Computed values

- surface reaction CH3O* → HCHO* + H* over θ-CuAl2(101) (Al/Cu termination): r2SCAN+rVV10//rev-vdW-DF2 (remark: not checked against measurements) energy change of the surface reaction, each species adsorbed on its own 0.50 eV
- amorphous In-Ga mixed oxide with a molar In-to-Ga ratio of 2:1, O atom (of a hydroxyl; neighbours Ga at 1.89 Å (which has 4 O), In at 2.33 Å (6 O), In at 2.35 Å (6 O); H at 1.003 Å; 1.0 Å from the defect) at interstitial H (charge +1; as a hydroxyl; nearest metals Ga at 2.3 Å, In at 2.4 Å, Ga at 2.6 Å, In at 3.0 Å and In at 3.4 Å): r²SCAN (remark: such values missed their lab check; a learned potential made the glass; the sign means little, as η is near 1) C_Q (e²qQ/h) of ¹⁷O -4.54 MHz, quadrupolar asymmetry 0.91
- 2H-AlN, K_Al, charge +1, spin 3/2, about C3v symmetry, nucleus: Al with 4 N at 1.86 to 1.89 Å, 1.89 Å from the atom with the most spin, mean of 6 alike: r2SCAN on HSE06 geometries (remark: a state with opposed spins is lower; the ground state is unsure; the isotropic part lacks core polarization) isotropic hyperfine parameter a for ²⁷Al -9.33 MHz, axial part b of the aluminum-27 hyperfine interaction (A∥ = A_iso + 2b) 0.17 MHz
- hexagonal TaSi2 (P6_222), O bound to the Ta vacancy, O next to 3 Si, including the vacancy's formation, O taken from H2O with release of H2, removed Ta referred to the pure element: r2SCAN+rVV10 on rescaled r2SCAN geometries (remark: not checked against measurements) energy of solution ΔE_sol (ZPE not included) 3.97 eV, E_sol incl. r2SCAN ZPE 3.74 eV
- the reaction Ir(CH2CHCH2)(CO)3* + O* → Ir(CH2CHCH)(CO)3* + OH* on Ir(100): optB88-vdW//rev-vdW-DF2 (remark: the same calculation in rev-vdW-DF2 missed its lab check) activation energy relative to the separately adsorbed reactants 1.29 eV
- substrate-free film of 10 cation planes cut parallel to (110) from a halite-type ZnO crystal (Fm-3m), 2×2 cell, with 3 HF taken up on each face per 51 Å² cell: r2SCAN+rVV10 (remark: not checked against measurements) average metal–OH bond length of surface μ_2-OH 1.94 Å, mean Bader charge of surface μ_2-OH -0.61 e, average metal–OH bond length of surface μ_3-OH 2.05 Å, mean Bader charge of surface μ_3-OH -0.64 e
- amorphous In-Zn mixed oxide with a molar In-to-Zn ratio of 2:1, Zn atom (bonded to 4 O at 1.93 to 2.03 Å) (the higher in coupling of 2 such), defect-free, quenched sample 4: r2SCAN with semicore states (remark: such values missed their lab check; a learned potential made the glass; the sign means little, as η is near 1) nuclear quadrupole coupling constant C_Q of ⁶⁷Zn 17.8 MHz
- clean Si0.5Ge0.5(001)-(2×1) surface, band of the antisymmetric C-H stretch of CH3 bonded to Si (2 modes per cell) at the reacting site after the step SiH3CH3(g) → SiH2CH3* + H* (at the two atoms of one dimer (bare Si and bare Si)), 2.5 nm² cell: rev-vdW-DF2 (remark: the product may have lower forms) intensity-weighted band centre (harmonic) 3014 cm-1
- oxygen interstitial near the interface between monoclinic HfO2(001) and amorphous SiO2, 2.2 Å into the monoclinic HfO2 from interface 1, bonded to 2 Hf + 1 O at charge +2, bonded to 2 Hf + 1 Si at charge -2, Fermi level at the VBM of monoclinic HfO2, against O2 molecules: HSE06 (remark: one site in one model; not converged with the cell's size; its depth differs with its charge; not checked against measurements) E^f (q = +2) -1.62 eV
- amorphous In-Zn mixed oxide with a molar In-to-Zn ratio of 1:2, Zn atom (bonded to 4 O; to 5 O without the defect; 2.35 Å from the defect) at an O vacancy holding two H (charge +2; as one H on metal and a hydroxyl; the missing O was bonded to 2 In and 2 Zn; nearest metals Zn at 1.9 Å, In at 2.4 Å, Zn at 2.7 Å, In at 2.7 Å and Zn at 3.1 Å): r²SCAN (remark: such values missed their lab check; a learned potential made the glass) nuclear quadrupole coupling constant C_Q of ⁶⁷Zn 20.5 MHz, quadrupolar asymmetry 0.79
- non-crystalline In–Ga–Zn oxide with [In]:[Ga]:[Zn] = 3:1:1, O atom (bonded to 3 In; 2.27 Å from the defect) at an O vacancy (charge +2; the missing O was bonded to 3 In and 1 Zn; nearest metals Zn at 2.1 Å, In at 2.3 Å, In at 2.4 Å, In at 2.6 Å and Ga at 3.8 Å): HSE06 on r2SCAN geometries (remark: such values missed their lab check; a learned potential made the glass) C_Q (e²qQ/h) of ¹⁷O 6.05 MHz
- gaseous OsO3F, name: fluorotrioxoosmium: G0W0@ωB97X-D3(BJ)//ωB97X-D3(BJ) (remark: not checked against measurements) BE of occupied level 1 (levels counted from the highest, degeneracies grouped) 10.0 eV, BE of occupied level 2 (levels counted from the highest, degeneracies grouped) 12.5 eV, BE of occupied level 3 (levels counted from the highest, degeneracies grouped) 12.9 eV, BE of occupied level 4 (levels counted from the highest, degeneracies grouped) 13.4 eV, BE of occupied level 5 (levels counted from the highest, degeneracies grouped) 13.7 eV, BE of occupied level 6 (levels counted from the highest, degeneracies grouped) 14.2 eV
- amorphous In-Ga oxide (In:Ga = 1:2), O atom (of a hydroxyl; neighbours Ga at 1.90 Å (which has 4 O), Ga at 2.15 Å (6 O), In at 2.59 Å (5 O); H at 0.986 Å; 0.99 Å from the defect) at interstitial H (charge +1; as a hydroxyl; nearest metals Ga at 2.3 Å, Ga at 2.7 Å, In at 2.7 Å, Ga at 2.8 Å and Ga at 2.9 Å): HSE06 ΔSCF on r2SCAN geometries (remark: a learned potential made the glass; includes a lasting rearrangement of the glass; without the cell's charged background, about 0.2 eV higher per unit of positive charge) O 1s core-level shift (CLS) from the mean O binding energy in the pristine film 1.20 eV
- HfZrO4 (Pc), C on O's site next to interstitial H, on the O site with 2 Hf + 1 Zr neighbours at a mean 2.11 Å, net spin 1 μB at charge 0 and 0 μB at charge -1, in a metastable form at charge -1: r²SCAN (remark: one charge is never the lowest (negative U); the host also self-traps holes; such barriers missed their lab check, and real ones can be far lower) hole capture barrier from Marcus theory (initial charge state -1) 0.26 eV
- trifluoroacetylacetone (enol) adsorbed on bare monoclinic HfO2(-111), coverage 0.76 per nm², intact: r2SCAN+rVV10 (remark: not checked against measurements; at best metastable, as a reacted form is lower in r2SCAN+rVV10) adsorption energy, negative when adsorption is favourable -2.27 eV
- atomic H on the Mo(100) surface, 1.3 H atoms/nm², most stable site: rev-vdW-DF2 (remark: this method missed its lab check on pure metals) E_ads(H) vs. ½ H2(g) (exothermic if < 0) -0.73 eV